Formula & Symmetry & Case & Method & Remark & Result \\
\hline
FeTeS & P2_1/c, No. 14 & ε_[010] = +1%, uniaxial & DFT (PBE) & - & first-shell Te bond distance (max.) 2.744 Å; average lateral strain -0.142 % \\
Au3TaS2Te2 & Cmm2, No. 35 & (010) in-plane biaxial strain of -0.8% & r2SCAN meta-GGA & - & first-shell Te bond distance (max.) 2.750 Å; strain along the (010) plane normal 0.516 % \\
sylvanite (AuAgTe4) & - & ε_[010] = -0.75%, uniaxial & r2SCAN meta-GGA & - & first-shell Te bond distance (max.) 3.342 Å; average lateral strain 0.180 % \\
Hg2ZnTe3 & C2 & +2% biaxial strain in the (100) plane & DFT (PBEsol) & - & first-shell Te bond distance (max.) 3.137 Å; strain along the (100) plane normal -1.640 % \\
In2Te3 & Imm2, No. 44 & ε_[001] = +2%, uniaxial & DFT (PBE) & - & first-shell Te bond distance (max.) 2.896 Å; average lateral strain -0.418 % \\
Ti5Te2Se2 & C2/m, No. 12 & (100) in-plane biaxial strain of -1.2% & DFT (PBEsol) & - & first-shell Te bond distance (max.) 2.907 Å; strain along the (100) plane normal 0.922 % \\
FeCoTe2 & Imm2, No. 44 & - & DFT (PBEsol) & - & first-shell Te bond distance (max.) 2.653 Å \\
Mo3WTe8 & Imm2, No. 44 & (010) in-plane biaxial strain of -1% & r2SCAN+rVV10 & - & first-shell Te bond distance (max.) 2.720 Å; strain along the (010) plane normal 0.528 % \\
Sn4SSeTe2 & Pm, No. 6 & (001) in-plane biaxial strain of +0.8% & r2SCAN meta-GGA & - & first-shell Te bond distance (max.) 3.511 Å; strain along the (001) plane normal -0.909 % \\
W2V2S5Te3 & Cm & -1.2% biaxial strain in the (100) plane & r2SCAN+D3(BJ) & - & first-shell Te bond distance (max.) 2.730 Å; strain along the (100) plane normal 0.718 % \\
Cd6Hg2MgZnTe10 & Pm, No. 6 & (001) in-plane biaxial strain of +2% & DFT (PBE) & - & first-shell Te bond distance (max.) 2.918 Å; strain along the (001) plane normal -1.481 % \\
SnSeTe & P3m1, No. 156 & (0001) in-plane biaxial strain of -2% & PBE+D3(BJ) & doubtful & first-shell Te bond distance (max.) 3.331 Å; strain along the (0001) plane normal 4.730 % \\